Simulation summary

At the PBEsol+SOC level, CuAg5 [No. 123] shows a mean density of states in a window of roughly ±0.2 eV centred on E_F of 0.272 states/eV per atom. At the OFR2 level, MgGa6Al [P4/mmm] shows a mean density of states in a window of roughly ±0.2 eV centred on E_F of 0.372 states/eV per atom. According to TASK, SnPt4Sr2GeSi2 [No. 115] (at 8 GPa) has a mean density of states in a window of roughly ±0.2 eV centred on E_F of 0.339 states/eV per atom. According to HSE06, ZnPd4La [No. 187] has a mean density of states in a window of roughly ±0.2 eV centred on E_F of 0.249 states/eV per atom. At the HSE06 level, WV2SiGe5 [No. 1] shows a mean density of states in a window of roughly ±0.2 eV centred on E_F of 0.251 states/eV per atom. At the PBEsol level, CaAu5Si2 [Immm] (+0.5% uniaxial strain along [010]) shows a mean density of states in a window of roughly ±0.2 eV centred on E_F of 0.320 states/eV per atom, an energy difference ΔE with respect to the unstrained lattice of 0.227 meV atom⁻¹ and a σ (uniaxial, tension positive) of 0.759 GPa. According to rVV10, TaSn2S6 [R-3] has a mean density of states in a window of roughly ±0.2 eV centred on E_F of 0.256 states/eV per atom. At the r²SCAN level, IrTiZr [No. 74] (+0.5% biaxial strain in the (001) plane) shows a mean density of states in a window of roughly ±0.2 eV centred on E_F of 0.707 states/eV per atom, an energy difference ΔE with respect to the unstrained lattice of 0.576 meV atom⁻¹ and a mean in-plane normal stress in the tension-positive convention of 1.268 GPa. According to HSE06, Zn2Co2AgAu2 [No. 12] (remark: doubtful: it relaxed to a cell whose proportions differ from the given one's by over 8%) has a mean density of states in a window of roughly ±0.2 eV centred on E_F of 0.304 states/eV per atom, a near-E_F spin polarization of -18.35 % and a largest on-site spin moment of 2.010 μ_B. At the PBEsol level, Hf4O5 [No. 87] shows a mean density of states in a window of roughly ±0.2 eV centred on E_F of 0.360 states/eV per atom. At the BEEF-vdW level, Sr2Mn4Si3Ge [Amm2] (at 4 GPa) shows a mean density of states in a window of roughly ±0.2 eV centred on E_F of 0.582 states/eV per atom, a near-E_F spin polarization of -30.90 % and a largest on-site spin moment of 2.042 μ_B. At the LDA level, VTiGe2 [No. 25] (+3% biaxial strain in the (100) plane) shows a mean density of states in a window of roughly ±0.2 eV centred on E_F of 0.634 states/eV per atom, a mean Fermi velocity ⟨v_F⟩ of 4.032 10⁵ m/s, an energy difference ΔE with respect to the unstrained lattice of 19.02 meV atom⁻¹ and a mean in-plane normal stress in the tension-positive convention of 7.736 GPa. According to r2SCAN+SOC, Ga5NiLu [No. 123] (+3% biaxial strain in the (001) plane) has a mean density of states in a window of roughly ±0.2 eV centred on E_F of 0.354 states/eV per atom, an energy difference ΔE with respect to the unstrained lattice of 15.10 meV atom⁻¹ and a mean in-plane normal stress in the tension-positive convention of 4.725 GPa. According to AM05, Al2Ca6O [No. 225] (on the lattice of Ca6In2O) has a mean density of states in a window of roughly ±0.2 eV centred on E_F of 1.070 states/eV per atom. According to PBEsol, Ta2MoOs [Fm-3m] has a mean density of states in a window of roughly ±0.2 eV centred on E_F of 0.271 states/eV per atom, a mean Fermi velocity ⟨v_F⟩ of 5.025 10⁵ m/s, an arithmetic mean of the Voigt and Reuss shear moduli of 143.6 GPa, an E_VRH of 369.1 GPa, a C11 of 531.2 GPa and a C12 of 164.4 GPa. According to r²SCAN, InCu4Ca [No. 216] (at 4 GPa) has a mean density of states in a window of roughly ±0.2 eV centred on E_F of 0.425 states/eV per atom.